Calculated properties

Task: estimate the r²SCAN result for La4Pt3Ag in Pmm2.
Answer: modulus of rigidity 18 GPa and elastic modulus 51 GPa

Task: estimate the a thermal average over PBEsol's bands (fitted to HSE06's, with spin-orbit coupling) result for Al2CS in I-42d.
Answer: HSE06 hole conductivity mass m*_cond 0.837 m0

Q: What does HSE06+D3 give for Bi4Te in P-3m1?
A: The mass density is 9.75 g/cc and the decomposition energy (negative if stable) is 1 meV per atom.

Task: estimate the r2SCAN with independent particles and G0W0's gap, at long wavelengths result for Cd4BeTe5 in I-4.
Answer: Δn(ω→0) in the IPA 0.012 and long-wavelength refractive index (IPA) 2.62

Task: estimate the r²SCAN result for YPb2 in Cmcm.
Answer: bulk modulus B 56 GPa

Q: What does r²SCAN give for a (0 0 1)-oriented surface of Ba2TaNb4O9 in P4/mmm?
A: The surface formation energy is 1.13 J m⁻².

Task: estimate the r²SCAN result for the (100) surface of Fe6AlGe in P4/mmm.
Answer: surface formation energy 2.22 J m⁻²

Q: What does phonons at Γ and the response to a field (r2SCAN) give for Cu2Ga2Te3S in C2?
A: The total (electronic + ionic) dielectric constant passed to AMSET is 13.1 and the effective polar optical phonon energy ħω_po is 28 meV.

Task: estimate the HSE result for lithium samarium molybdate in P1 (remark: 4f levels left out).
Answer: calculated band gap 4.90 eV

Task: estimate the HSE result for Sr3Y2Ge3O12 in Ia-3d.
Answer: calculated band gap 5.05 eV

Q: What does r²SCAN give for a (01-18)-oriented surface of Ag3PbF6 in R-3?
A: The IP is 6.44 eV.

Task: estimate the GGA-PBEsol result for Ni3InSnSe2 in R-3m.
Answer: total magnetic moment per atom 0.00 μ_B/atom

Task: estimate the r2SCAN+DMFT at 600 K with a fixed double counting result for face-centered cubic ruthenium (remark: with mostly assumed scattering).
Answer: paramagnetic DMFT electronic thermal conductivity at 600 K 230.0 W/m·K

Q: What does r2SCAN+U give for Fe3O4 in Cmcm?
A: The frequency of the lowest Γ-point optical mode is 46 cm⁻¹.

Q: What does GGA-PBEsol give for CdSnSb2 in I-42d (wavelength: 555, thickness: 200) (remark: only rough, in a semimetal)?
A: The E_p,mid/E_p,max of the three principal plasma energies is 0.91.

Task: estimate the r²SCAN result for Zr2BSb in P63/mmc.
Answer: average volume per atom 19.2 A^3/atom

Q: What does r2SCAN with independent particles and HSE06's gap, at long wavelengths give for alpha-strontium germanate?
A: The Δn(ω→0) in the IPA is 0.072 and the long-wavelength refractive index (IPA) is 1.68.

Task: estimate the r2SCAN, for the best-conducting or the mean polarisation result for CaLa2Bi2 in I4/mmm (remark: above a zero of ε1 at 0.85 eV that is too damped to count).
Answer: energy of the first plasmon for the polarisation of highest conductivity or averaged over polarisations 11.91 eV

Task: estimate the r²SCAN result for a (0 0 1)-oriented surface of Ag2In2TeS3 in C2.
Answer: surface formation energy 0.35 J m⁻²

Task: estimate the r²SCAN result for ordered Ti2Ga2.5Al0.5 in P4/m.
Answer: mass density 6.10 g/cc, decomposition energy (negative if stable) 7 meV per atom, atomisation energy per atom 4.14 eV per atom and DOS at the Fermi level 0.55 per eV per atom

Task: estimate the the Boltzmann equation for a metal (r2SCAN, scaled by Ziman's formula, with PBEsol's spin-orbit correction) result for Sc2SbS in P6_3/mmc (spin-orbit: if heavy).
Answer: Ziman resistivity ρ_e-ph at T = 77 K (r²SCAN plus SOC correction, if any) 5.22 μΩ·cm

Task: estimate the r2SCAN+rVV10 result for Ti4CN3 in R-3m.
Answer: formation energy from the elements -1.79 eV per atom

Task: estimate the DD-r2SCANH with spin-orbit coupling result for stannite copper zinc germanium sulfide in I-42m.
Answer: bandgap difference (lowest direct − fundamental, DD-r2SCANH) 0.00 eV

Task: estimate the Meep, on r2SCAN result for LaTb4S6 in Cmcm.
Answer: image contrast of the mask's dense lines 99.0 % and two-pitch best-focus delta of the mask 6.7 nm

Q: What does HSE06, on the structure from r2SCAN+rVV10 give for orthorhombic bismuth metasilicate in Cmc2_1?
A: The ion-clamped dielectric constant from the HSE06 hybrid functional is 4.43.

Q: What does r²SCAN give for Lu2Co3Al in R-3m (no spin)?
A: The average volume per atom is 14.9 A^3/atom.

Q: What does r²SCAN give for Ti2Zn2Al in Cmmm (remark: the magnetic order is undecided)?
A: The max. atomic moment is 0.68 μB, the volume magnetization μ_0M is 0.26 T, the modulus of the electron spin polarization P(E_F) is 2 % and the energy advantage of parallel spin alignment over the best alternative arrangement is 0.0 meV per magnetic atom.

Q: What does r²SCAN give for Mg2GaPN4 in Pmn2_1?
A: The bulk modulus B is 171 GPa.

Q: What does r²SCAN give for wolframite-type scandium niobate?
A: The bulk modulus B is 180 GPa.

Task: estimate the DD-RSH-CAM result for Al9Si2O16(BO3) in Cm.
Answer: calculated E_g^dir − E_g (DD-RSH-CAM) 0.11 eV

Task: estimate the r2SCAN+rVV10 result for the (100) surface of SrGa4Se7 in Pc.
Answer: surface formation energy 0.54 J m⁻²

Q: What does r2SCAN+rVV10 give for In4As3Se in I-42m?
A: The average volume per atom is 29.5 A^3/atom.